Crystal	Case	Method	Remark	Height of the monolayer's topmost atom above that of the uncoated surface, excluding hydrogen atoms [Å]
pristine Ag(111)	ordered monolayer of the carboxylic acid C12H24O3 (R-COOH → RCOO* + ½ H2, R = 11-hydroxyundecyl), molecular coverage 4.63 nm⁻², 1 per periodic cell	rev-vdW-DF2	this kind of calculation missed its lab check	14.4
bare Rh(111)	ordered monolayer of the thiol C6H5F9S (R-SH → RS* + ½ H2, R = 1H,1H,2H,2H-perfluorohexyl), 2.3 molecules per nm², 1 per cell	rev-vdW-DF2	this kind of calculation missed its lab check	7.2